{"compound": "Pd2In3", "space_group": "P-3m1", "system": "-1.6% biaxial strain parallel to (0001)", "method": "PET-OMat-S (machine-learned potential)", "remark": "without LO-TO splitting", "highest optical phonon frequency at Γ [1/cm]": 165}